Task: estimate the PBEsol on r2SCAN+rVV10 geometries result for a ferroelectric Pca2_1 Hf0.5Zr0.5O2(001) film sandwiched between Ti-terminated TiN(111) electrodes under short-circuit conditions (N = 8 cation planes, ordered alloy, strained rock-salt TiN fitted to the film, atomically sharp single-domain model, polarization referenced to cubic fluorite, Ta replacing the electrode metal in the plane touching the top interface, polarization directed toward the top interface) (remark: not checked against measurements).
Answer: out-of-plane electric field E_film (negative if opposed to the polarization P) 1.9 MV/cm